Computed values

[DFT (LDA)] B2O6PbZr (space group R-3), at 8 GPa: calculated band gap E_g = 3.72 eV